Computed values

We ran N12 on the (100) La₃B₂N₄ surface (No. 71) (3.6 Å film) and found that its N(E) within ~0.2 eV of EF is 0.497 states/eV per atom.
When the (101̄0) Mg₃RhCu₂In₃ surface (No. 189) (6.6 Å film) is calculated with hybrid DFT (HSE06), the N(E) within ~0.2 eV of EF is 0.347 states/eV per atom.
We ran DFT-PBEsol on the (111) Ca₈Rh surface (No. 225) (6.4 Å film) (remark: doubtful) and found that its N(E) within ~0.2 eV of EF is 0.821 states/eV per atom.
We ran DFT-PBEsol on the (101̄0) Nb₆C₅N surface (No. 162) (4.6 Å film) and found that its N(E) within ~0.2 eV of EF is 0.927 states/eV per atom.
When the (110) LaYAuZn surface (No. 99) (7.7 Å film) is calculated with SCAN+rVV10 (remark: doubtful), the N(E) within ~0.2 eV of EF is 0.761 states/eV per atom.
We ran DFT-PBEsol on the (010) surface of La2NiAgZn (P21/m) (6.7 Å film) and found that its N(E) within ~0.2 eV of EF is 0.897 states/eV per atom.
When the (001) AuAg surface (No. 51) (20.0 Å film) is calculated with OFR2, the N(E) within ~0.2 eV of EF is 0.285 states/eV per atom.
When the (101̄1) Co₇Pt₆ surface (No. 166) (8.1 Å film) is calculated with DFT (r2SCAN), the N(E) within ~0.2 eV of EF is 0.627 states/eV per atom, the spin polarization P close to the Fermi level is -55.01 % and the maximum local spin moment is 2.216 Bohr magnetons.
When the (010) surface of PuOsB4 (Cmmm) (9.4 Å film) is calculated with PBEsol+SOC (remark: not the ground state), the N(E) within ~0.2 eV of EF is 1.002 states/eV per atom, the maximum local spin moment is 4.200 Bohr magnetons and the maximum magnitude of the site-projected orbital moment is 2.475 Bohr magnetons.
We ran DFT-PBEsol on the (001) Pd₂Ge₃ surface (No. 62) (6.3 Å film) and found that its N(E) within ~0.2 eV of EF is 0.505 states/eV per atom.
When the (100) Hf₂CuGe₂ surface (No. 12) (8.9 Å film) is calculated with DFT-PBEsol, the N(E) within ~0.2 eV of EF is 0.586 states/eV per atom.
When Ca₄Pt₃ (No. 166) is calculated with MS-B86bl, the N(E) within ~0.2 eV of EF is 0.360 states/eV per atom.
We ran DFT (r2SCAN) on the (112̄0) RuNi₂Cu surface (No. 160) (7.7 Å film) and found that its N(E) within ~0.2 eV of EF is 0.886 states/eV per atom, its spin polarization P close to the Fermi level is -30.05 % and its maximum local spin moment is 1.542 Bohr magnetons.
We ran r2SCAN+SOC on the (100) Ca₂LaAu₂ surface (No. 127) (11.8 Å film) (remark: doubtful) and found that its N(E) within ~0.2 eV of EF is 0.712 states/eV per atom.
We ran r2SCAN+rVV10 on the (001) Pd₂In surface (No. 62) (8.2 Å film) and found that its N(E) within ~0.2 eV of EF is 0.366 states/eV per atom.
We ran DFT-PBEsol on the (101) CaMnSb₂ surface (No. 129) (11.9 Å film) (remark: not the ground state) and found that its N(E) within ~0.2 eV of EF is 0.574 states/eV per atom, its spin polarization P close to the Fermi level is -10.98 % and its maximum local spin moment is 2.842 Bohr magnetons.
We ran DFT-PBEsol on a (10-10) film of CaMgAu2 (about 9 Å thick (on the ordered crystal's own axes), with Pd for the outermost Au) (remark: doubtful) and found that its N(E) within ~0.2 eV of EF is 0.387 states/eV per atom.
When the (100) ZrNiGe surface (No. 62) (13.0 Å film) is calculated with GAM, the N(E) within ~0.2 eV of EF is 0.608 states/eV per atom.
When the (100) CrB-type ScGa surface (4.0 Å film) is calculated with DFT-PBEsol, the N(E) within ~0.2 eV of EF is 1.499 states/eV per atom.
We ran DFT (r2SCAN) on a (010)-oriented film of Fe₂C (about 10 Å thick, with Ni for the outermost Fe) and found that its N(E) within ~0.2 eV of EF is 0.503 states/eV per atom, its spin polarization P close to the Fermi level is -19.06 % and its maximum local spin moment is 2.624 Bohr magnetons.
We ran DFT (r2SCAN) on the (100) SrNiAgGe surface (No. 129) (7.9 Å film) and found that its N(E) within ~0.2 eV of EF is 0.458 states/eV per atom.
When the (100) surface of TiIn3 (I4/mmm) (8.3 Å film) is calculated with DFT (r2SCAN), the N(E) within ~0.2 eV of EF is 0.948 states/eV per atom.
When HfRh2Al5 (I4/mmm) is calculated with r2SCAN+SOC, the N(E) within ~0.2 eV of EF is 0.426 states/eV per atom.
We ran DFT-PBEsol on the (110) Ti₃MoNi₂ surface (No. 123) (8.7 Å film) and found that its N(E) within ~0.2 eV of EF is 1.283 states/eV per atom.